Simulation summary

InGaZnO₄ with an amorphous structure, O atom (bonded to 3 In and 1 Zn; 3.10 Å from the defect) at interstitial H (charge -1; as a hydroxyl; nearest metals Ga at 2.7 Å, In at 2.8 Å, In at 2.8 Å, Zn at 2.9 Å and In at 2.9 Å) | r²SCAN (remark: not checked against measurements; a learned potential made the glass; it may ionize in a larger cell; metals trap two of the electrons, and in HSE06 such forms are almost never as stable as charge +1; without the cell's charged background, about 0.2 eV higher per unit of positive charge; with the core hole its sign may differ) | O 1s XPS binding energy shift (initial-state approximation) referenced to the mean of all O sites in the defect-free film 0.04 eV | initial-state contribution to the O 1s binding energy shift, referenced to the same atom with no defect present 0.12 eV